{"compound": "Ni3Ga", "space_group": "I4/mmm", "method": "RPA@PBEsol", "remark": "doubtful: it includes the strain energy of another functional's geometry", "formation enthalpy [eV atom⁻¹]": -0.3}